tetragonal V4MnNi15 in P4/mmm, no. 123
functional: r2SCAN + spin-orbit coupling
spin-only saturation magnetization μ₀M_s: 0.40 T

cubic CeCr2Al20 in Fd-3m, no. 227
functional: r2SCAN + spin-orbit coupling
spin-only saturation magnetization μ₀M_s: 0.09 T

D03 Fe3Co in Fm-3m
functional: r2SCAN + spin-orbit coupling
spin-only saturation magnetization μ₀M_s: 2.47 T
expt.: Fe3Co (phase not stated): saturation magnetisation 2.504 T (298 K)

cubic MoMnCo4 in F-43m, no. 216
functional: r2SCAN + spin-orbit coupling
spin-only saturation magnetization μ₀M_s: 1.51 T

Ni2MnAl in Fm-3m
functional: r2SCAN + spin-orbit coupling
spin-only saturation magnetization μ₀M_s: 1.18 T

cubic VFe in Pm-3m, no. 221
functional: r2SCAN + spin-orbit coupling
spin-only saturation magnetization μ₀M_s: 0.37 T
expt.: saturation moment per atom 0.49 μB (CuZn type, 0 K, ordered state)

triclinic TlVHCl6 in P1, no. 1
functional: r2SCAN + spin-orbit coupling
spin-only saturation magnetization μ₀M_s: 0.05 T

trigonal CoNi in P-3m1, no. 164
functional: r2SCAN + spin-orbit coupling
spin-only saturation magnetization μ₀M_s: 1.37 T
expt.: Co0.5Ni0.5 (alloy, fcc, Fm-3m): saturation moment per atom 1.173 μB (298 K)

cubic TaFe5 in F-43m, no. 216
functional: r2SCAN + spin-orbit coupling
spin-only saturation magnetization μ₀M_s: 1.76 T

cubic FeNiRuAl in F-43m, no. 216
functional: r2SCAN + spin-orbit coupling
spin-only saturation magnetization μ₀M_s: 1.06 T

Fe3Ni12Al in P4/mmm
functional: r2SCAN + spin-orbit coupling
spin-only saturation magnetization μ₀M_s: 1.14 T

hexagonal Ti6MnTe2 in P-62m, no. 189
functional: r2SCAN + spin-orbit coupling
spin-only saturation magnetization μ₀M_s: 0.21 T

tetragonal CeMn2UO8 in I-4, no. 82
functional: r2SCAN + spin-orbit coupling
spin-only saturation magnetization μ₀M_s: 0.64 T

Zr2FeIn in P4/mmm
functional: r2SCAN + spin-orbit coupling
spin-only saturation magnetization μ₀M_s: 0.14 T

cubic HfMoFe4 in F-43m, no. 216
functional: r2SCAN + spin-orbit coupling
spin-only saturation magnetization μ₀M_s: 1.36 T

orthorhombic Cr3Mn3B4 in Amm2, no. 38
functional: r2SCAN + spin-orbit coupling
spin-only saturation magnetization μ₀M_s: 0.91 T